MnP-type MoAs (space group Pnma), (101) surface; PET-MAD, on a structure that it relaxed and DFT didn't; C adsorption energy from a machine-learned potential (structure relaxed with the same potential): 2.17 eV; O adsorption energy from a machine-learned potential (structure relaxed with the same potential): -1.12 eV; adsorption energy of C relative to that of O from a machine-learned potential (structures relaxed with the same potential): 3.29 eV
CaO2 (space group C2/c, No. 15); r2SCAN meta-GGA; D_calc: 3.15 g/cm3; energy relative to competing phases: -2 meV/atom; cohesive energy per atom: 4.75 eV atom⁻¹ [expt.: CaO2 (I4/mmm): density 3.23 g/cm³]
AlRbGe (space group P4/nmm, No. 129), (001) slab; r2SCAN meta-GGA; specific surface energy: 0.06 J/m²
SrAl2S4 (space group C222); r2SCAN+rVV10; magnetic moment: 0.00 Bohr magnetons per atom
YPS (space group Pnma, No. 62), (100) slab; r2SCAN meta-GGA; specific surface energy: 0.45 J/m²
ZnSbO2Cl (space group P4mm, No. 99); r2SCAN+D4; cell volume per atom: 17.1 Å3/atom
Ta3NiS6 (space group P6322, No. 182); a learned potential, on slabs that it relaxed and DFT didn't; area-weighted surface energy of the Wulff shape (MLIP-relaxed slabs, no DFT relaxation): 1.10 J/m²; fractional contribution of the dominant facet family to the Wulff surface area, using MLFF-relaxed rather than DFT-relaxed slabs: 37 %; Wulff shape flatness (MLIP-relaxed slabs, no DFT relaxation): 1.97; Wulff shape elongation (MLIP-relaxed slabs, no DFT relaxation): 1; sphericity of the equilibrium crystal shape from slabs relaxed with a machine-learning potential rather than DFT: 0.88
InAs4O6I (space group P6/mmm, No. 191); r2SCAN+rVV10; magnetic moment: 0.00 Bohr magnetons per atom
Ba2MoO5 (space group Pnma); r2SCAN meta-GGA; enthalpy of formation: -2.82 eV atom⁻¹
InHfB (space group P-3m1, No. 164); r2SCAN meta-GGA; magnetic moment: 0.00 Bohr magnetons per atom
SnTl2O3 (space group Cmcm, No. 63); r2SCAN meta-GGA; enthalpy of formation: -1.18 eV atom⁻¹
GaLiSe2 (space group Pna21, No. 33); r2SCAN+rVV10; enthalpy of formation: -1.04 eV atom⁻¹